We ran GFN1-xTB (tight binding) on CuPt-ordered GaP0.5As0.5 (space group R3m) (+1.5% axial strain in the [11-20] direction) and found that its softest optical mode frequency at q = 0 (negative if unstable) is 58.29 1/cm.

When tetragonal InSe (space group I4/mcm) is calculated with PBE, the softest optical mode frequency at q = 0 (negative if unstable) is -81.51 1/cm.

When wurtzite MgTe (space group P63mc) (+2% biaxial strain in the (0001) plane) is calculated with PBE, the softest optical mode frequency at q = 0 (negative if unstable) is 41.19 1/cm and the average electronic part of the relative permittivity is 5.494.

We ran LDA on tetragonal ordered In0.75Ga0.25Se (space group I-42m) and found that its softest optical mode frequency at q = 0 (negative if unstable) is -33.91 1/cm.

When InTe (space group I4/mcm) is calculated with PBEsol, the softest optical mode frequency at q = 0 (negative if unstable) is -39.88 1/cm.

When trigonal Al3P2As (space group P3m1) is calculated with r2SCAN, the softest optical mode frequency at q = 0 (negative if unstable) is 83.93 1/cm and the average electronic part of the relative permittivity is 7.602.

When trigonal ordered CdS0.75Se0.25 (space group P3m1) (P = 8 GPa) is calculated with PBE, the softest optical mode frequency at q = 0 (negative if unstable) is 15.47 1/cm.

When Heusler MnPd2Ge (space group Fm-3m) is calculated with PET-OMat-S (machine-learned potential), the softest optical mode frequency at q = 0 (negative if unstable) is 96.92 1/cm.